NiAl3 [Pnma], cementite-type structure, axes c < a < b, in shear on (010) along [001], other stresses relaxed by DFT (r2SCAN) => effective elastic constant of the slowest sound wave at shear strain γ = 14% 23.8 GPa